First-principles data

We ran r2SCAN + spin-orbit coupling on LaCo₂GeP (I4mm) and found that its magnetocrystalline energy is -0.28 meV per magnetic atom.
We ran r2SCAN + spin-orbit coupling on cesium iron chloride (CsFeCl₄) (Pnma) and found that its magnetocrystalline energy is 0.029 meV per magnetic atom.
When intermetallic MgZrCoPt (F4̄3m) is calculated with r2SCAN + spin-orbit coupling, the magnetocrystalline energy is -1.0 meV per magnetic atom.
When Sc3Ni8Ir (R3m) is calculated with r2SCAN + spin-orbit coupling, the magnetocrystalline energy is 0.20 meV per magnetic atom.
When intermetallic CoPt₁₂In₃ (P4/mmm) is calculated with r2SCAN + spin-orbit coupling, the magnetocrystalline energy is 0.59 meV per magnetic atom.
When copper manganese indium sulfide (Cu₂MnInS₄) (I4̄2m) is calculated with r2SCAN + spin-orbit coupling, the magnetocrystalline energy is -0.12 meV per magnetic atom.
When potassium iron chromium oxide (KFeCr₂O₈) (C2/m) is calculated with r2SCAN + spin-orbit coupling, the magnetocrystalline energy is 0.060 meV per magnetic atom.
We ran r2SCAN + spin-orbit coupling on lanthanum iron boride (La₂Fe₅B₄) (C2/m) and found that its magnetocrystalline energy is 0.028 meV per magnetic atom and its anisotropy field is 0.47 T.
We ran r2SCAN + spin-orbit coupling on RbZrVF7 (Cmcm) and found that its magnetocrystalline energy is 0.020 meV per magnetic atom.
When intermetallic Fe₂Pd₈Cu (C2/m) is calculated with r2SCAN + spin-orbit coupling, the magnetocrystalline energy is 0.30 meV per magnetic atom.
We ran r2SCAN + spin-orbit coupling on francium chromium fluoride (Fr₂CrF₅) (P4/mmm) and found that its magnetocrystalline energy is -0.034 meV per magnetic atom.
When nickel rhodium boride (NiRh₂B) (Pnma) is calculated with r2SCAN + spin-orbit coupling, the magnetocrystalline energy is 0.012 meV per magnetic atom.
When intermetallic V₃Fe₂Pt₃ (Immm) is calculated with r2SCAN + spin-orbit coupling, the magnetocrystalline energy is 0.49 meV per magnetic atom.
We ran r2SCAN + spin-orbit coupling on strontium lead manganese chloride (SrPbMn₂Cl₈) (I4̄m2) and found that its magnetocrystalline energy is -0.16 meV per magnetic atom.
We ran r2SCAN + spin-orbit coupling on calcium cobalt arsenide (CaCoAs₂) (P4/nmm) and found that its magnetocrystalline energy is 0.27 meV per magnetic atom.
We ran r2SCAN + spin-orbit coupling on cobalt aluminum germanide (Co₂AlGe) (P4/mmm) and found that its magnetocrystalline energy is -0.015 meV per magnetic atom.
We ran r2SCAN + spin-orbit coupling on W2Co (I4/mcm) and found that its magnetocrystalline energy is 0.40 meV per magnetic atom.
When CuCrZrS4 (Imma) is calculated with r2SCAN + spin-orbit coupling, the magnetocrystalline energy is 0.027 meV per magnetic atom.
We ran r2SCAN + spin-orbit coupling on tungsten manganese phosphide (WMnP₂) (P6₃/mmc) and found that its magnetocrystalline energy is 1.9 meV per magnetic atom.
When cesium manganese scandium chloride (CsMnScCl₆) (P312) is calculated with r2SCAN + spin-orbit coupling, the magnetocrystalline energy is -0.0010 meV per magnetic atom.
When intermetallic Co₂Ni₅Pt (Immm) is calculated with r2SCAN + spin-orbit coupling, the magnetocrystalline energy is 0.20 meV per magnetic atom.
When rubidium sodium iron fluoride (Rb₂NaFeF₆) (Fm3̄m) is calculated with r2SCAN + spin-orbit coupling, the magnetocrystalline energy is -0.030 meV per magnetic atom.
When rubidium iron chloride (RbFeCl₄) (Pnma) is calculated with r2SCAN + spin-orbit coupling, the magnetocrystalline energy is 0.025 meV per magnetic atom.
When intermetallic V₅Mn₄Ru (P4/mmm) is calculated with r2SCAN + spin-orbit coupling, the magnetocrystalline energy is 0.0099 meV per magnetic atom.
We ran r2SCAN + spin-orbit coupling on intermetallic V₂WMn₃ (P4/mmm) and found that its magnetocrystalline energy is -0.19 meV per magnetic atom.
When Ti5MnRu4 (P4/mmm) is calculated with r2SCAN + spin-orbit coupling, the magnetocrystalline energy is -0.089 meV per magnetic atom.
We ran r2SCAN + spin-orbit coupling on zirconium iron nitride (Zr₃FeN) (Cmcm) and found that its magnetocrystalline energy is 0.29 meV per magnetic atom.
We ran r2SCAN + spin-orbit coupling on intermetallic Fe₄Ni₃ (P6/mmm) and found that its magnetocrystalline energy is -0.19 meV per magnetic atom.
When Zr5Cr (P4/mmm) is calculated with r2SCAN + spin-orbit coupling, the magnetocrystalline energy is 0.18 meV per magnetic atom.
We ran r2SCAN + spin-orbit coupling on intermetallic Zr₂Ni₁₅Zn₂ (R3̄m) and found that its magnetocrystalline energy is 0.020 meV per magnetic atom.
We ran r2SCAN + spin-orbit coupling on intermetallic TiCoCu (I4mm) and found that its magnetocrystalline energy is -0.17 meV per magnetic atom.
We ran r2SCAN + spin-orbit coupling on Cu2MgCr4S8 (R-3m) and found that its magnetocrystalline energy is -0.021 meV per magnetic atom.